Simulation summary

[r2SCAN meta-GGA] CdIn2SnO6 (P-6m2): calculated band-gap energy = 0.00 eV
[vdW-DF-C09] cubic Cs2TlMnF6 (Fm-3m): calculated band-gap energy = 0.00 eV
[HSE06@PBE] CsPbI2Br perovskite (P4/mmm): calculated band-gap energy = 1.94 eV
[SCAN] ZnLa2O4 (I4/mmm): calculated band-gap energy = 0.80 eV
[DFT (PBE)] monoclinic LuScTa2O8 (P2): calculated band-gap energy = 4.05 eV
[DFT (PBEsol)] tetragonal CsSi (I41/acd), +0.75% biaxial strain in the (100) plane: calculated band-gap energy = 1.09 eV
[HSE06 hybrid DFT] orthorhombic GeSi2O6 (C222), at 3 GPa: calculated band-gap energy = 6.66 eV
[HSE06@PBE] InGaAl2O6 (R3), +1.6% biaxial strain in the (0001) plane: calculated band-gap energy = 4.24 eV
[r2SCAN meta-GGA] tetragonal AlGaN2 (P4/mmm), on the lattice of ScGaN2: calculated band-gap energy = 0.58 eV
[GW (G0W0@PBE)] hexagonal InGaSSe (P-6m2): calculated band-gap energy = 1.39 eV
[GW (G0W0@PBE)] cubic LaAlO3 (Pm-3m), +1% biaxial strain in the (001) plane: calculated band-gap energy = 4.38 eV; vs measured: unstrained LaAlO3 (perovskite, R-3c): band gap = 5.6 eV
[WC] orthorhombic CdHgSSe (Pmm2): calculated band-gap energy = 0.00 eV